DFT-LDA gives tin at the bismuth position (SnBi) in Bi1 Ga2 Sb1 (#115) (1 of 8 replaced) (remark: doubtful: it includes the strain energy of another functional's geometry) an energy of substitution of 0.0 eV.
HSE gives oxygen at the nitrogen position (ON) (site 1 of 4) in Al2 Ga1 N3 (#12) (1 of 18 replaced) an energy of substitution of 0.0 eV.
r2SCAN+rVV10 predicts that iron at the copper position (FeCu) (site 2 of 2) in Ag2 Al9 Cu2 Ni2 (#156) (1 of 6 replaced) has an energy of substitution of -0.3 eV.
r2SCAN+D3(BJ)-ATM+SOC gives Sb substituting for S (site 3 of 4) in Hg2Zn3S4Se (Cm) (1 in 20) (remark: doubtful: it includes the strain energy of another functional's geometry) an energy of substitution of 2.6 eV.
SOGGA11 gives iron at the cobalt position (FeCo) (6-fold site) in Co2 In4 Sc3 (#174) (1 of 6 replaced) (remark: doubtful: it includes the strain energy of another functional's geometry) an energy of substitution of 0.4 eV.
r2SCAN+D3(BJ) predicts that bismuth at the selenium position (BiSe) in Nb1 S8 Se2 Sn4 (#164) (1 of 6 replaced) (remark: doubtful: the cells may differ in a second way, such as a distortion that only some of them made, so their differences needn't come from the stated change) has an energy of substitution of 1.5 eV.
HSE gives rhodium at the iridium position (RhIr) in Ir1 La1 O4 (#14) (1 of 4 replaced) (remark: doubtful: it includes the strain energy of another functional's geometry) an energy of substitution of -1.7 eV.
GGA-PBEsol predicts that Cl substituting for At in Fr2ThAt6 (Fm-3m) (1 in 24) has an energy of substitution of -1.2 eV.
DFT-LDA predicts that S substituting for B in Ta3B2 (P4/mbm) (1 in 12) (remark: doubtful: it includes the strain energy of another functional's geometry) has an energy of substitution of 0.4 eV.
GGA-PBEsol gives Sc substituting for Nb in Zr4NbAu3 (P4/mmm) (1 in 4) an energy of substitution of 0.3 eV.
DFT-LDA gives tantalum at the tungsten position (TaW) (site 2 of 3) in Cr1 Mo1 N5 W3 (#156) (1 of 12 replaced) (remark: doubtful: it includes the strain energy of another functional's geometry) an energy of substitution of -2.2 eV.
HSE predicts that aluminum at the zinc position (AlZn) in Li2 Si1 Zn1 (#164) (1 of 18 replaced) (remark: doubtful) has an energy of substitution of 0.1 eV.
SevenNet-0 (machine-learned potential) gives zinc at the aluminum position (ZnAl) in L12 TiAl3 (1 of 24 replaced) an energy of substitution of 0.2 eV.
DFT-LDA predicts that Ag substituting for Cd in chalcopyrite CdSnP2 (I-42d) (1 in 8) has an energy of substitution of 1.0 eV.
r2SCAN+SOC gives germanium at the phosphorus position (GeP) (site 5 of 5) in B2 Ga2 In1 P5 (#160) (1 of 15 replaced) (remark: doubtful: it includes the strain energy of another functional's geometry) an energy of substitution of 1.5 eV.
HSE predicts that gallium at the silicon position (GaSi) (site 3 of 3) in Si4 Ta3 Ti3 (#5) (1 of 12 replaced) (remark: doubtful: it includes the strain energy of another functional's geometry) has an energy of substitution of 0.9 eV.
DFT-LDA gives gold at the titanium position (AuTi) in ramsdellite-type TiO2 (1 of 8 replaced) (remark: doubtful: it includes the strain energy of another functional's geometry) an energy of substitution of 10.6 eV.
optB86b-vdW predicts that Bi substituting for Ta in Ta3Sn (Pm-3n) (1 in 24) (remark: doubtful: it includes the strain energy of another functional's geometry) has an energy of substitution of 1.7 eV.
MACE-MPA-0 (machine-learned potential) predicts that lead at the antimony position (PbSb) in C2 P1 Sb1 Ti4 (#187) (1 of 4 replaced) has an energy of substitution of 0.5 eV.
PET-OMat-S (machine-learned potential) predicts that palladium at the cobalt position (PdCo) in Al1 Co1 Ni1 Ti1 (#216) (1 of 8 replaced) has an energy of substitution of -0.2 eV.
GGA-PBEsol gives V substituting for Zn in Cd2HgZnTe4 (Amm2) (1 in 4) an energy of substitution of 1.5 eV.
DFT-LDA gives cadmium at the copper position (CdCu) (4-fold site) in Cu5 O8 Zn1 (#119) (1 of 10 replaced) (remark: doubtful: it includes the strain energy of another functional's geometry) an energy of substitution of -0.8 eV.
MACE-MPA-0 (machine-learned potential) predicts that titanium at the niobium position (TiNb) (next to 2 As and 4 P) in As1 Nb1 P1 Ta1 (#1) (1 of 12 replaced) has an energy of substitution of -0.4 eV.
r2SCAN+SOC gives bromine at the selenium position (BrSe) (site 1 of 3) in S1 Sc4 Se5 (#12) (1 of 15 replaced) (remark: doubtful: it includes the strain energy of another functional's geometry) an energy of substitution of -0.3 eV.
DFT-LDA predicts that Br substituting for Se in Se (Pm-3m) (1 in 32) has an energy of substitution of -0.3 eV.
HSE gives bismuth at the tellurium position (BiTe) in Be1 Te1 (#136) (1 of 16 replaced) an energy of substitution of 2.7 eV.
r²SCAN predicts that magnesium at the zinc position (MgZn) (site 2 of 2) in Ga1 Hf2 Zn3 (#69) (1 of 18 replaced) has an energy of substitution of 1.0 eV.
r²SCAN gives hafnium at the zirconium position (HfZr) in P1 Sb1 Zr2 (#194) (1 of 16 replaced) an energy of substitution of 0.4 eV.
PET-OMAD-S (machine-learned potential) predicts that Br substituting for Se (site 3 of 4) in CsTi5Se8 (C2/m) (1 in 16) has an energy of substitution of 0.1 eV.
SevenNet-0 (machine-learned potential) gives Ni substituting for Ir (next to 12 Ir) in NbIr7 (Fm-3m) (1 in 28) an energy of substitution of 0.3 eV.
revTPSS predicts that tellurium at the phosphorus position (TeP) (site 3 of 10) in Ba1 P10 Si7 (#1) (1 of 20 replaced) (remark: doubtful: it includes the strain energy of another functional's geometry) has an energy of substitution of 1.2 eV.
r²SCAN gives zinc at the aluminum position (ZnAl) (site 3 of 4) in Al2 As1 P1 (#146) (1 of 16 replaced) an energy of substitution of 1.1 eV.